Computed values

When the HfSeS/WSSe vdW heterojunction is calculated with r2SCAN+rVV10 with HSE06 band edges (remark: this method failed a lab check: barrier for holes), the valence band discontinuity ΔE_v (positive if higher in WSSe) is 0.897 eV.
When the MoS₂/WTeS vdW heterojunction is calculated with r2SCAN+rVV10 with HSE06 band edges (remark: this method failed a lab check: barrier for holes), the valence band discontinuity ΔE_v (positive if higher in WTeS) is 0.205 eV.
When the MoSeS/WTe₂ vdW heterojunction is calculated with r2SCAN+rVV10 with HSE06 band edges (remark: this method failed a lab check: barrier for holes), the valence band discontinuity ΔE_v (positive if higher in WTe₂) is 1.50 eV.
We ran r2SCAN+rVV10 with HSE06 band edges on ZrS2 on MoSSe (remark: this method failed a lab check: barrier for holes) and found that its valence band discontinuity ΔE_v (positive if higher in MoSSe) is 1.35 eV.
We ran r2SCAN+rVV10 with HSE06 band edges on the Sb₂Te₃/MoS₂ vdW heterojunction (remark: this method failed a lab check: barrier for holes) and found that its valence band discontinuity ΔE_v (positive if higher in MoS₂) is -0.976 eV.
We ran r2SCAN+rVV10 with HSE06 band edges on the PtSeS/ZrSSe vdW heterojunction (remark: this method failed a lab check: barrier for holes) and found that its valence band discontinuity ΔE_v (positive if higher in ZrSSe) is 0.388 eV.
When the TiNBr/PtSe₂ vdW heterojunction is calculated with r2SCAN+rVV10 with HSE06 band edges (remark: this method failed a lab check: barrier for holes), the valence band discontinuity ΔE_v (positive if higher in PtSe₂) is 1.10 eV.
When the MoO₃/CdI₂ vdW heterojunction is calculated with r2SCAN+rVV10 with HSE06 band edges (remark: unreliable, as it has next to no gap; this method failed a lab check: barrier for holes), the valence band discontinuity ΔE_v (positive if higher in CdI₂) is 2.55 eV.
When ZrSSe on WS2 is calculated with r2SCAN+rVV10 with HSE06 band edges (remark: this method failed a lab check: barrier for holes), the valence band discontinuity ΔE_v (positive if higher in WS₂) is 0.442 eV.
We ran r2SCAN+rVV10 with HSE06 band edges on the PtTeS/MoₓW₁₋ₓS₂ (x = 0.25) vdW heterojunction (remark: this method failed a lab check: barrier for holes) and found that its valence band discontinuity ΔE_v (positive if higher in Mo₀.₂₅W₀.₇₅S₂) is 0.465 eV.
When the PtO₂/SnS₂ vdW heterojunction is calculated with r2SCAN+rVV10 with HSE06 band edges (remark: this method failed a lab check: barrier for holes), the valence band discontinuity ΔE_v (positive if higher in SnS₂) is 0.782 eV.
We ran r2SCAN+rVV10 with HSE06 band edges on the MoTeSe/WS₂ vdW heterojunction (remark: this method failed a lab check: barrier for holes) and found that its valence band discontinuity ΔE_v (positive if higher in WS₂) is -0.0852 eV.
When the TeO₂/TiNBr vdW heterojunction is calculated with r2SCAN+rVV10 with HSE06 band edges (remark: this method failed a lab check: barrier for holes), the valence band discontinuity ΔE_v (positive if higher in TiNBr) is -0.331 eV.
When the PtTeSe/WS₂ vdW heterojunction is calculated with r2SCAN+rVV10 with HSE06 band edges (remark: this method failed a lab check: barrier for holes), the valence band discontinuity ΔE_v (positive if higher in WS₂) is -0.206 eV.
We ran r2SCAN+rVV10 with HSE06 band edges on the MoS₂/HfSSe vdW heterojunction (remark: this method failed a lab check: barrier for holes) and found that its valence band discontinuity ΔE_v (positive if higher in HfSSe) is 0.0443 eV.
We ran r2SCAN+rVV10 with HSE06 band edges on Mo0.75W0.25Te2 on ZrS2 (remark: unreliable, as it has next to no gap; this method failed a lab check: barrier for holes) and found that its valence band discontinuity ΔE_v (positive if higher in ZrS₂) is -1.82 eV.
We ran r2SCAN+rVV10 with HSE06 band edges on the In2Se3-oct/PtSe₂ vdW heterojunction (remark: this method failed a lab check: barrier for holes) and found that its valence band discontinuity ΔE_v (positive if higher in PtSe₂) is 0.941 eV.
When the HfSe₂/SiH vdW heterojunction is calculated with r2SCAN+rVV10 with HSE06 band edges (remark: this method failed a lab check: barrier for holes), the valence band discontinuity ΔE_v (positive if higher in SiH) is 0.348 eV.
When the PtS₂/HfSe₂ vdW heterojunction is calculated with r2SCAN+rVV10 with HSE06 band edges (remark: this method failed a lab check: barrier for holes), the valence band discontinuity ΔE_v (positive if higher in HfSe₂) is 1.00 eV.
We ran r2SCAN+rVV10 with HSE06 band edges on the SnS₂/WSe₂ vdW heterojunction (remark: this method failed a lab check: barrier for holes) and found that its valence band discontinuity ΔE_v (positive if higher in WSe₂) is 2.09 eV.
We ran r2SCAN+rVV10 with HSE06 band edges on MoSeS on Mo0.25W0.75Te2 (remark: this method failed a lab check: barrier for holes) and found that its valence band discontinuity ΔE_v (positive if higher in Mo₀.₂₅W₀.₇₅Te₂) is 1.37 eV.
We ran r2SCAN+rVV10 with HSE06 band edges on the ZnPS₃/SnS₂ vdW heterojunction (remark: this method failed a lab check: barrier for holes) and found that its valence band discontinuity ΔE_v (positive if higher in SnS₂) is -0.639 eV.
We ran r2SCAN+rVV10 with HSE06 band edges on PtS2 on GaS (remark: this method failed a lab check: barrier for holes) and found that its valence band discontinuity ΔE_v (positive if higher in GaS) is 0.0496 eV.
We ran r2SCAN+rVV10 with HSE06 band edges on WTeS on WTe2 (remark: this method failed a lab check: barrier for holes) and found that its valence band discontinuity ΔE_v (positive if higher in WTe₂) is 1.22 eV.
When the ZrSe₂/MoₓW₁₋ₓTe₂ (x = 0.25) vdW heterojunction is calculated with r2SCAN+rVV10 with HSE06 band edges (remark: unreliable, as it has next to no gap; this method failed a lab check: barrier for holes), the valence band discontinuity ΔE_v (positive if higher in Mo₀.₂₅W₀.₇₅Te₂) is 1.01 eV.
We ran r2SCAN+rVV10 with HSE06 band edges on BiClTe on PtSe2 (remark: this method failed a lab check: barrier for holes) and found that its valence band discontinuity ΔE_v (positive if higher in PtSe₂) is 0.165 eV.
When TeO2 on HfS2 is calculated with r2SCAN+rVV10 with HSE06 band edges (remark: this method failed a lab check: barrier for holes), the valence band discontinuity ΔE_v (positive if higher in HfS₂) is -0.251 eV.
We ran r2SCAN+rVV10 with HSE06 band edges on the MoTeS/PtSTe vdW heterojunction (remark: this method failed a lab check: barrier for holes) and found that its valence band discontinuity ΔE_v (positive if higher in PtSTe) is 1.05 eV.
We ran r2SCAN+rVV10 with HSE06 band edges on the WSSe/ZrSe₂ vdW heterojunction (remark: this method failed a lab check: barrier for holes) and found that its valence band discontinuity ΔE_v (positive if higher in ZrSe₂) is -0.709 eV.
When the ZrSeS/MoSe₂ vdW heterojunction is calculated with r2SCAN+rVV10 with HSE06 band edges (remark: this method failed a lab check: barrier for holes), the valence band discontinuity ΔE_v (positive if higher in MoSe₂) is 0.597 eV.
When the PdS₂/MoTe₂ vdW heterojunction is calculated with r2SCAN+rVV10 with HSE06 band edges (remark: this method failed a lab check: barrier for holes), the valence band discontinuity ΔE_v (positive if higher in MoTe₂) is 1.08 eV.
We ran r2SCAN+rVV10 with HSE06 band edges on the MoS₂/MoSeTe vdW heterojunction (remark: this method failed a lab check: barrier for holes) and found that its valence band discontinuity ΔE_v (positive if higher in MoSeTe) is 1.16 eV.